DFT-r2SCAN gives RuScBiO6 [P-31c] (remark: metallic, and in good metals electrons carry most of the heat) a bulk over shear modulus of 1.70, a longitudinal sound speed of 5.72 km/s, a transverse sound speed of 3.29 km/s, a mean sound speed of 3.65 km/s, a Debye temperature of 468 K and a minimum lattice thermal conductivity of 1.3 W/(m K).

DFT-r2SCAN gives BaSrHgSn [F-43m] an electron effective mass of 0.14 electron masses.